## monoclinic ScYN₂ (No. 12)
DFT-PBE results
mean Y-site bond distance (CN = 6): 2.395 Å

## YInGa2O6 (Cm)
DFT-PBE results
mean Y-site bond distance (CN = 6): 2.290 Å